Calculated properties

We ran r2SCAN with semicore states on a Zn atom (bonded to 4 O at 1.93 to 2.00 Å) in amorphous mixed oxide of indium, gallium and zinc in the atomic proportions 3:1:2 (defect-free, melt-quenched sample 5) (remark: such values missed their lab check; a learned potential made the glass) and found that its ⁶⁷Zn C_Q is 16.4 MHz. We ran r2SCAN meta-GGA on a Zn atom (bonded to 4 O; 2.26 Å from the defect) at interstitial H (charge -1; as a hydroxyl; nearest metals Zn at 2.3 Å, Zn at 2.4 Å, In at 2.5 Å, Ga at 2.6 Å and Ga at 2.8 Å) in amorphous In-Ga-Zn oxide (In:Ga:Zn = 1:1:2) (remark: such values missed their lab check; a learned potential made the glass; it may ionize in a larger cell; metals trap two of the electrons, and in HSE06 such forms are almost never as stable as charge +1) and found that its ⁶⁷Zn C_Q is -13.8 MHz and its EFG asymmetry parameter η is 0.52. We ran LAK on r2SCAN geometries on a Zn atom (bonded to 4 O; 3.75 Å from the defect) at an O vacancy (charge +2; the missing O was bonded to 2 In and 2 Zn; nearest metals Zn at 2.3 Å, In at 2.4 Å, Zn at 2.5 Å, In at 2.6 Å and Zn at 3.0 Å) in amorphous mixed oxide of indium, gallium and zinc in the atomic proportions 5:1:6 (remark: such values missed their lab check; a learned potential made the glass) and found that its ⁶⁷Zn C_Q is -17.3 MHz. When a Zn atom (bonded to 4 O at 1.94 to 2.07 Å) in InGaZnO₄ (amorphous) (defect-free, melt-quenched sample 8) is calculated with LAK on r2SCAN geometries (remark: such values missed their lab check; a learned potential made the glass), the ⁶⁷Zn C_Q is 25.2 MHz.